DFT results

Pd8PtSr3 (space group No. 12) by r²SCAN => unit-cell parameter a 9.475 Å, lattice parameter b 5.471 Å, cell length c 9.477 Å
CaCs2Cl2I2 (space group No. 139), bromine on the iodine site, 1 in 10 by r²SCAN => unit-cell parameter a 5.476 Å, cell length c 19.08 Å, average distance from the dopant site to its nearest neighbor 2.875 Å, ΔV/V (per-atom volumes) -0.685 %
ScRhZn4 (space group F-43m), neutral Rh-on-Zn antisite, 24-atom cell, from the pure elements by GGA-PBEsol => ΔEf 0.59 eV
ordered Cu2Te0.5Se2.5 (space group No. 59), antimony on the selenium site (next to 4 Cu), 1 in 20 by r2SCAN+rVV10 => substitution energy 0.96 eV
VPt3 (space group P21/m) by MGGAC => density of states N(E) averaged over approximately EF ± 0.4 eV 0.803 states/eV per atom
Pt2CoHf (space group No. 139) by HSE => density of states N(E) averaged over approximately EF ± 0.2 eV 0.306 states/eV per atom, spin polarisation of the electronic states near the Fermi level -5.48 %, largest local spin magnetic moment μ_spin 2.225 μ_B
Heusler GaMnCo2, ruthenium on the manganese site, 1 in 8 by r²SCAN => substitution energy 0.43 eV
YbPtGe (space group Pnma), (010) surface, 8.7 Å film by HISS => work function φ 3.95 eV
Ni4PdPt3(110) surface (space group No. 99), 5.7 Å film by EAM (force field) => E_surf 2.24 J m⁻²
Nb2W2S5Te3 (space group P3m1), neutral Te-on-S antisite (site 5 of 5), 36-atom cell, from the pure elements by MS-PBEl (remark: doubtful: it includes the strain energy of another functional's geometry) => ΔEf 0.83 eV
monoclinic BiBaO3 (space group No. 12) by GGA-PBEsol => density of states N(E) averaged over approximately EF ± 0.4 eV 0.078 states/eV per atom
Rh2MnS4 (space group No. 141), platinum on the rhodium site, 1 in 8 by GGA-PBEsol => substitution energy 0.75 eV
Pt6Y2Si(0001) surface (space group No. 166), 11.5 Å film by r2SCAN+SOC => density of states N(E) averaged over approximately EF ± 0.2 eV 0.391 states/eV per atom
MgFr2S2 (space group No. 72) by OFR2 => computed largest energy gap near the Fermi level 2.308 eV, computed electronic gap between occupied and empty levels 2.308 eV
Ti3WO8 (space group No. 10) by r²SCAN => unit-cell parameter a 4.673 Å, lattice parameter b 2.923 Å, cell length c 9.342 Å
IrIn2 (space group Fm-3m), neutral Ir interstitial, 24-atom cell by optB88-vdW => density of states N(E) averaged over approximately EF ± 0.4 eV 0.439 states/eV per atom
SnAu3Ag (space group No. 15) by GGA-PBEsol => mean atomic volume 18.1 Å^3/atom
AuIr3Y2Si4 (space group No. 21), neutral silicon on the gold site, 40-atom cell by vdW-DF-cx => density of states N(E) averaged over approximately EF ± 0.4 eV 0.507 states/eV per atom
NiZrSi (space group No. 129), copper on the nickel site, 1 in 8 by BLYP (remark: doubtful: it includes the strain energy of another functional's geometry) => substitution energy 0.62 eV
Rh6In3B2Sn2 (space group No. 189) by MS-PBEl => density of states N(E) averaged over approximately EF ± 0.4 eV 0.350 states/eV per atom
Al3PtRu4Ti2(11-20) surface (space group No. 160), 4.3 Å film by GGA-PBEsol => density of states N(E) averaged over approximately EF ± 0.2 eV 0.840 states/eV per atom
Mg2Ba2Sb2O (space group No. 194) by vdW-DF2 => computed largest energy gap near the Fermi level 1.108 eV, computed electronic gap between occupied and empty levels 1.108 eV
TiZr2Mg2 (space group No. 139), neutral interstitial zirconium, 65-atom cell by r²SCAN => density of states N(E) averaged over approximately EF ± 0.4 eV 0.715 states/eV per atom
La2AgCu3As4 (space group P-4m2), neutral As vacancy (site 1 of 3), 30-atom cell by r²SCAN => density of states N(E) averaged over approximately EF ± 0.4 eV 0.204 states/eV per atom
ZnPdYGe2 (space group No. 119), silicon on the germanium site, 1 in 10 by BEEF-vdW => substitution energy -0.24 eV
ordered In0.5Al0.5P0.75As0.25(11-20) surface (space group No. 156), 4.0 Å film by sX-LDA => computed minimum direct energy gap 2.537 eV
Mg3Ca(10-10) surface (space group No. 194), 11.7 Å film by GGA-PBEsol => work function φ 2.97 eV
AgKCsSb(110) surface (space group No. 40), 10.2 Å film by GGA-PBEsol => EA 1.51 eV
BaMgAu (space group P4/nmm), (101) surface, 7.9 Å film by GGA-PBEsol => computed Eg 0.00 eV
Sb2As2Te3 (space group No. 6) by r2SCAN+D3(BJ) (remark: doubtful: it includes the strain energy of another functional's geometry) => ΔHf -0.01 eV/atom
SnCoMg (space group No. 129) by PBEsol+DMFT => maximum long-time d-shell magnetic moment in the paramagnetic phase 0.254 μ_B, largest unscreened (instantaneous) d-shell local moment 1.371 μ_B, effective mass enhancement 1.433
CuBiSF2 (space group Cmcm), (110) surface, 3.7 Å film by GGA-PBEsol => EA 3.58 eV